Calculated properties

germanium-doped diamond (Fd-3m, 0.781% of C sites substituted, 1.4×10²¹ cm⁻³), periodic array of neutral dopants, at the undoped r2SCAN lattice; r²SCAN (remark: not checked against measurements); computed lattice-strain contribution to the doping-induced band gap change -0.036 eV
diamond (Fd-3m) with Si on 0.781% of the C sites (1.4×10²¹ cm⁻³), periodic array of neutral dopants, at the undoped r2SCAN lattice; r²SCAN (remark: not checked against measurements); computed lattice-strain contribution to the doping-induced band gap change -0.029 eV